First-principles data

methylated a-SiO2 representing SiOCH, with surface densities of 2.8 nm⁻² for Si-CH3 and 1.4 nm⁻² for OH, reaction O-H* + SiH2(NEt2)2 → O-SiH2(NEt2)* + HNEt2 (SiH2(NEt2)2 = bis(diethylamino)silane) at a full inhibitor layer of (dimethylamino)trimethylsilane (bound by SiMe3(NMe2) + H* → SiC3H9* + C2H7N; 0.7 per nm²), 1.45 nm² cell by ωB97M-V//r2SCAN+rVV10 (remark: not checked against measurements; one patch of a glass that a learned potential made; the by-product is still bonded; the slab may have a lower form) => energy of the byproduct-bound intermediate relative to the separated reactants -0.86 eV
*TiCl3 → *TiCl2 + *Cl on C54-TiSi2(111) (Si-terminated) by RPBE//rev-vdW-DF2 (remark: this method puts whole depositions too far uphill) => ΔE_rxn (species adsorbed separately) 0.17 eV
reaction ZrI3* → ZrI2* + I* on Si-terminated ZrSi2(021) (axes c < a < b) by optB88-vdW//rev-vdW-DF2 (remark: this method puts whole depositions too far uphill) => ΔE_rxn (species adsorbed separately) -0.13 eV
elementary step CH2CH* + * → C2H2* + H* on W(110) by rev-vdW-DF2 (remark: not checked against measurements) => ΔE_rxn (species adsorbed separately) -1.31 eV